First-principles data

Within r2SCAN0, SrMnZr7O16 (P1) is found to have a calculated band gap of 6.18 eV. Within r2SCANh, tetragonal KLa20Ag3S32 (I-4, #82) is found to have a calculated band gap with spin-orbit coupling of 2.55 eV, a density of 5.16 g/cm³ and an energy above competing phases of 20 meV/atom. Within HSE06, CaHf(BO3)2 (R-3) is found to have a calculated least direct gap of 6.99 eV and a calculated band gap with spin-orbit coupling of 6.97 eV. Within r²SCAN, the (101) surface of ScZr2Bi (I-4) is found to have a surface energy of 1.22 J/m2.